DFT-r2SCAN predicts that TlCuScF6 [C2] has a distance to the next valence band of its spin of 0.68 eV and a distance to the valence top of the other spin of 0.51 eV.
DFT-r2SCAN gives K3NpS6Sc2 [C2/m] a distance to the next valence band of its spin of 0.12 eV.
DFT-r2SCAN predicts that LiLa2NpS6 [P21/c] has a distance to the next valence band of its spin of 0.00 eV.
DFT-r2SCAN predicts that MgPtCm2O6 [P21/c] has a distance to the next valence band of its spin of 0.00 eV.